DFT results

Calculations on an In atom (bonded to 5 O; 3.41 Å from the defect) at an O vacancy (charge +2; the missing O was bonded to 1 In and 2 Ga; nearest metals Ga at 2.4 Å, Zn at 2.7 Å, Ga at 2.7 Å, In at 2.8 Å and Zn at 2.8 Å) in non-crystalline InGaZnO₄ formed by cooling at 3 kelvin per picosecond with r2SCAN meta-GGA (remark: not checked against measurements; a learned potential made the glass; without the cell's charged background, about 0.2 eV higher per unit of positive charge; with the core hole its sign may differ) yield an initial-state In 1s core-level binding energy shift relative to the In average in the defect-free film of 0.49 eV and an initial-state contribution to the In 1s binding energy shift, referenced to the same atom with no defect present of 0.09 eV.